DFT results

When intermetallic V4Ir6AlIn in I4/mmm is calculated with PET-OMat-S (machine-learned potential), the G_VRH is 101.3 GPa, the polycrystalline Young's modulus (Hill) is 265.1 GPa, the maximum phonon frequency at Γ (simulation cell) is 296.5 cm^-1, the ν_H is 0.308, the longitudinal sound velocity v_l (polycrystalline) is 5.055 km/s and the isotropic aggregate V_S is 2.662 km/s.
We ran rVV10 on rhodium indium bromide (RhInBr6) in C2 and found that its G_VRH is 9.71 GPa, its polycrystalline Young's modulus (Hill) is 25.07 GPa and its ν_H is 0.291.
We ran PET-MAD-S 1.6 (machine-learned potential) on Y4Au3Zn in P4/mmm and found that its G_VRH is 31.00 GPa, its polycrystalline Young's modulus (Hill) is 81.92 GPa, its elastic tensor component C11 is 117.4 GPa, its elastic tensor component C12 is 57.51 GPa, its elastic tensor component C13 is 56.90 GPa and its elastic tensor component C33 is 110.7 GPa.
When lithium cobalt gallium oxide (LiCo2GaO4) in I-42m is calculated with PBEsol (remark: not the ground state), the G_VRH is 32.84 GPa, the polycrystalline Young's modulus (Hill) is 90.06 GPa, the elastic tensor component C11 is 126.9 GPa, the elastic tensor component C12 is 100.7 GPa, the elastic tensor component C13 is 113.7 GPa and the elastic tensor component C33 is 159.7 GPa.
We ran PET-OMAD-S (machine-learned potential) on intermetallic CaRhGa3 in I4mm and found that its G_VRH is 22.63 GPa, its polycrystalline Young's modulus (Hill) is 61.45 GPa, its elastic tensor component C11 is 90.34 GPa, its elastic tensor component C12 is 49.01 GPa, its elastic tensor component C13 is 66.98 GPa and its elastic tensor component C33 is 123.1 GPa.
When magnesium lead sulfide (MgPb2S3) in Immm is calculated with PBEsol, the G_VRH is 30.67 GPa, the polycrystalline Young's modulus (Hill) is 79.21 GPa, the ν_H is 0.291, the longitudinal sound velocity v_l (polycrystalline) is 4.027 km/s and the isotropic aggregate V_S is 2.185 km/s.
When lithium lead fluoride (Li2PbF6) in P-31m is calculated with SevenNet-0 (machine-learned potential), the G_VRH is 24.34 GPa, the polycrystalline Young's modulus (Hill) is 60.94 GPa, the elastic tensor component C11 is 71.13 GPa, the elastic tensor component C12 is 24.14 GPa, the elastic tensor component C13 is 26.75 GPa and the elastic tensor component C33 is 71.32 GPa.
We ran SevenNet-l3i5 (machine-learned potential) on intermetallic SrCo2Al3 in P6/mmm and found that its G_VRH is 35.45 GPa, its polycrystalline Young's modulus (Hill) is 93.22 GPa, its elastic tensor component C11 is 113.8 GPa, its elastic tensor component C12 is 50.70 GPa, its elastic tensor component C13 is 78.16 GPa and its elastic tensor component C33 is 129.6 GPa.
When gallium scandium nitride (Ga5Sc3N8) in P3m1 is calculated with PET-OMAD-S (machine-learned potential), the G_VRH is 66.13 GPa, the polycrystalline Young's modulus (Hill) is 174.4 GPa, the elastic tensor component C11 is 264.4 GPa, the elastic tensor component C12 is 112.0 GPa, the elastic tensor component C13 is 105.2 GPa and the elastic tensor component C33 is 266.3 GPa.
When InGa4P5 in I-4 is calculated with PET-OMAD-S (machine-learned potential), the G_VRH is 39.91 GPa, the polycrystalline Young's modulus (Hill) is 101.8 GPa, the elastic tensor component C11 is 120.4 GPa, the elastic tensor component C12 is 48.46 GPa, the elastic tensor component C13 is 57.83 GPa and the elastic tensor component C33 is 110.9 GPa.
When InAl5 in P4/mmm is calculated with PET-OMAD-S (machine-learned potential), the G_VRH is 10.11 GPa, the polycrystalline Young's modulus (Hill) is 28.86 GPa, the elastic tensor component C11 is 108.3 GPa, the elastic tensor component C12 is 46.61 GPa, the elastic tensor component C13 is 52.99 GPa and the elastic tensor component C33 is 80.98 GPa.
We ran SevenNet-0 (machine-learned potential) on lithium silver iodide (Li3AgI4) in I-42m and found that its G_VRH is 4.34 GPa, its polycrystalline Young's modulus (Hill) is 11.80 GPa, its elastic tensor component C11 is 18.51 GPa, its elastic tensor component C12 is 13.85 GPa, its elastic tensor component C13 is 11.81 GPa and its elastic tensor component C33 is 15.93 GPa.
When CuBS2 in I-42d is calculated with r²SCAN, the G_VRH is 69.19 GPa, the polycrystalline Young's modulus (Hill) is 174.8 GPa, the elastic tensor component C11 is 188.4 GPa, the elastic tensor component C12 is 88.43 GPa, the elastic tensor component C13 is 93.59 GPa and the elastic tensor component C33 is 179.2 GPa.
We ran PET-OMAD-S (machine-learned potential) on ScRhCuMg in F-43m and found that its G_VRH is 36.87 GPa, its polycrystalline Young's modulus (Hill) is 99.27 GPa, its elastic tensor component C11 is 132.6 GPa, its elastic tensor component C12 is 95.11 GPa, its elastic tensor component C44 is 57.82 GPa and its ν_H is 0.346.
When intermetallic VRuNiAu in Pmmm is calculated with PET-OMat-S (machine-learned potential), the G_VRH is 101.8 GPa, the polycrystalline Young's modulus (Hill) is 261.9 GPa, the ν_H is 0.286, the longitudinal sound velocity v_l (polycrystalline) is 5.244 km/s, the isotropic aggregate V_S is 2.872 km/s and the θ_D^el is 398.4 K.
When gallium niobium oxide (GaNbO4) in F-43m is calculated with PBEsol, the G_VRH is 17.14 GPa, the polycrystalline Young's modulus (Hill) is 48.39 GPa, the elastic tensor component C11 is 105.4 GPa, the elastic tensor component C12 is 84.15 GPa and the elastic tensor component C44 is 23.60 GPa.